First-principles data

[GW (G0W0@r2SCAN)] RbSnP in P63mc, start: r²SCAN: calculated band gap Eg = 1.43 eV
[r2SCAN] Sc3Zr6C8 in #164: calculated band gap Eg = 0.00 eV